Computed values

- the gas-phase dissociative electron attachment e⁻ + Mo(allyl)2 → Mo(allyl)⁻ + allyl: ωB97M-V//ωB97X-D3(BJ) (remark: not checked against measurements; a ground state's spin is unsure) thermochemical threshold energy at 0 K 2.59 eV
- gas-phase dissociative electron attachment e⁻ + SMe → CH3⁻ + S, parent molecule: methanethiyl radical: ωB97M-V//ωB97X-D3(BJ) (remark: not checked against measurements) thermochemical threshold energy at 0 K 3.13 eV
- the gas-phase dissociative electron attachment e⁻ + GeF2Cl2 → GeFCl2⁻ + F: PBE0-D3(BJ)//ωB97X-D3(BJ) (remark: not checked against measurements) thermochemical threshold energy at 0 K 1.25 eV
- reaction MoO2Cl2(AsH3)(g) + e⁻ → MoO2Cl(AsH3)⁺(g) + Cl⁻(g) + e⁻: PBE0-D3(BJ)//ωB97X-D3(BJ) (remark: not checked against measurements) thermochemical threshold energy at 0 K 7.41 eV
- the gas-phase dissociative electron attachment e⁻ + SOF3 → SF3⁻ + O: ωB97M-V//ωB97X-D3(BJ) (remark: not checked against measurements) thermochemical threshold energy at 0 K 1.02 eV
- the gas-phase dissociative ionization e⁻ + AlMe(OH2) → Al(OH2) + CH3⁺ + 2 e⁻: PBE0-D3(BJ)//ωB97X-D3(BJ) (remark: not checked against measurements; a structure keeps a stray imaginary mode) thermochemical threshold energy at 0 K 12.86 eV
- gas-phase ion-pair formation e⁻ + CuCp2 → CuCp⁺ + Cp⁻ + e⁻: r²SCAN-D4//ωB97X-D3(BJ) (remark: not checked against measurements) thermochemical threshold energy at 0 K 8.10 eV
- the gas-phase dissociative electron attachment e⁻ + Ge(vinyl)3 → Ge(vinyl)2⁻ + C2H3: PBE0-D3(BJ)//ωB97X-D3(BJ) (remark: not checked against measurements) thermochemical threshold energy at 0 K 1.30 eV
- the gas-phase ion-pair formation e⁻ + ZnEt(NHtBu) → Zn(NHtBu)⁻ + C2H5⁺ + e⁻: B2GP-PLYP-D3(BJ)//ωB97X-D3(BJ) (remark: not checked against measurements) thermochemical threshold energy at 0 K 9.78 eV
- the gas-phase dissociative electron attachment e⁻ + Ge(OH)(OiPr) → Ge(OH)⁻ + OiPr: B2GP-PLYP-D3(BJ)//ωB97X-D3(BJ) (remark: not checked against measurements) thermochemical threshold energy at 0 K 3.59 eV
- the gas-phase ion-pair formation e⁻ + CuCl → Cu⁺ + Cl⁻ + e⁻: CCSD(T)//ωB97X-D3(BJ) (remark: not checked against measurements) thermochemical threshold energy at 0 K 7.96 eV
- electron-attachment-induced fragmentation of vapor-phase BiOF into BiO⁻ and neutral F: r²SCAN-D4//ωB97X-D3(BJ) (remark: not checked against measurements) thermochemical threshold energy at 0 K 2.59 eV
- gas-phase dissociative ionization e⁻ + SnMe2(OH)2 → SnMe2(OH)⁺ + OH + 2 e⁻: r²SCAN-D4//ωB97X-D3(BJ) (remark: not checked against measurements) thermochemical threshold energy at 0 K 10.58 eV
- the gas-phase ion-pair formation e⁻ + AlCl3(C2H4) → AlCl3⁻ + C2H4⁺ + e⁻: r²SCAN-D4//ωB97X-D3(BJ) (remark: not checked against measurements) thermochemical threshold energy at 0 K 9.28 eV
- the gas-phase dissociative ionization e⁻ + SiMe3(NC4H8) → SiMe2(NC4H8)⁺ + CH3 + 2 e⁻, ligand: pyrrolidino: PBE0-D3(BJ)//ωB97X-D3(BJ) (remark: not checked against measurements) thermochemical threshold energy at 0 K 9.05 eV
- the gas-phase ion-pair formation e⁻ + SnCl4(py) → SnCl4⁻ + pyridine⁺ + e⁻, py: pyridine: r²SCAN-D4//ωB97X-D3(BJ) (remark: not checked against measurements) thermochemical threshold energy at 0 K 6.94 eV
- dissociative ionization of gaseous WH2Cl3 into WHCl3 + H⁺ + 2 e⁻ by electron impact: CCSD(T)//ωB97X-D3(BJ) (remark: not checked against measurements; a structure keeps a stray imaginary mode) thermochemical threshold energy at 0 K 15.80 eV
- NH2⁻ formation from YBr2(NH2) by gas-phase DEA with loss of neutral YBr2: PBE0-D3(BJ)//ωB97X-D3(BJ) (remark: not checked against measurements) thermochemical threshold energy at 0 K 3.70 eV
- electron-impact ion-pair formation of P⁺ and S⁻ from gas-phase PS: PBE0-D3(BJ)//ωB97X-D3(BJ) (remark: not checked against measurements) thermochemical threshold energy at 0 K 12.94 eV
- dissociative ionization of gas-phase BOF by electron impact to give BO⁺ + F + 2e⁻: B2GP-PLYP-D3(BJ)//ωB97X-D3(BJ) (remark: not checked against measurements) thermochemical threshold energy at 0 K 19.91 eV
- gas-phase dissociative electron attachment e⁻ + SiF3(acac) → SiF3⁻ + acac, acac: acetylacetonato: ωB97M-V//ωB97X-D3(BJ) (remark: not checked against measurements) thermochemical threshold energy at 0 K 2.29 eV
- gas-phase ion-pair formation e⁻ + PHEt → PH⁻ + C2H5⁺ + e⁻: ωB97M-V//ωB97X-D3(BJ) (remark: not checked against measurements) thermochemical threshold energy at 0 K 9.77 eV
- dissociative ionization of gas-phase SiHFCl by electron impact to give SiFCl⁺ + H + 2e⁻: PBE0-D3(BJ)//ωB97X-D3(BJ) (remark: not checked against measurements) thermochemical threshold energy at 0 K 11.91 eV
- gas-phase dissociative ionization e⁻ + GaMe2(OtBu) → GaMe(OtBu) + CH3⁺ + 2 e⁻: PBE0-D3(BJ)//ωB97X-D3(BJ) (remark: not checked against measurements) thermochemical threshold energy at 0 K 13.03 eV